Task: estimate the hybrid DFT (HSE06) result for a (110) film of Sr3MgIn2 (about 9 Å thick, with Al for the outermost In).
Answer: calculated band gap 0.00 eV

Task: estimate the hybrid DFT (HSE06) result for a (11$\bar{2}$0) slab of CInZr$_6$ [R$\bar{3}$] (film 8.5 angstroms in thickness).
Answer: calculated band gap 0.00 eV

Q: What does HISS give for a (010) slab of As$_2$In$_5$NP$_2$ [Cm] (film 4.1 angstroms in thickness)?
A: The calculated band gap is 2.67 eV.

Task: estimate the hybrid DFT (HSE06) result for a (100) slab of AgHfNb (ca. 8 Å thick, outermost silver exchanged for gold).
Answer: calculated band gap 0.00 eV

Q: What does HISS give for GeHgK$_2$Se$_4$ [I$\bar{4}$2m]?
A: The calculated band gap is 2.82 eV.

Q: What does GLLB-SC give for a (010) slab of HfSr$_2$Te$_4$ [Pbam] (film 13.1 angstroms in thickness)?
A: The calculated band gap is 1.62 eV.

Q: What does DFT (r2SCAN) give for a (11$\bar{2}$0) slab of C$_2$SSiTi$_4$ [P$\bar{6}$m2] (film 4.6 angstroms in thickness)?
A: The calculated band gap is 0.00 eV.

Task: estimate the DFT (r2SCAN) result for AuO$_4$P [I$\bar{4}$].
Answer: calculated band gap 1.91 eV